Computed values

Calculations on higher manganese silicide Mn₄Si₇ (uniaxial [001] strain of -0.8%) with HISS yield an average electron effective mass of 1.31 m₀.
With HISS, we obtain for Co₃Ag₃Sn₂ (space group No. 115) a net magnetization of 0.68 μ_B/atom.
Calculations on TlInCuCl₂Br₂ (space group No. 107) with PBEsol+DMFT yield a calculated E_gap of 0.00 eV.
Calculations on Hg₂SnS₂Te (space group No. 139) (under 4.5 GPa) with DFT-LDA yield a D(E) averaged from about 0.2 eV below to about 0.2 eV above E_F of 0.302 states/eV per atom.